First-principles data

r2SCAN+U run on RhVO4 (No. 109) (remark: without LO-TO splitting) finished: highest-frequency Γ mode without LO–TO splitting = 802 cm⁻¹
derived from AMSET without the carriers' screening of phonons (r2SCAN's bands fitted to HSE06's, with spin-orbit coupling), and from the phonons' Boltzmann equation (r2SCAN) run on Cu2AuVSe4 (No. 144), temperature: 300 finished: peak p-type ZT at 600 K with the lattice thermal conductivity scaled from 300 K = 2.53
hybrid DFT (HSE06) run on modified spinel Mg2SiO4 finished: calculated energy gap = 6.63 eV; vs measured: Mg2SiO4 (forsterite, Pnma): band gap 8.8 eV (298 K, approximate value)
r2SCAN+rVV10 run on LaY3Rh3PtSbTe3(11-20) slab (No. 186) finished: ionisation energy = 3.52 eV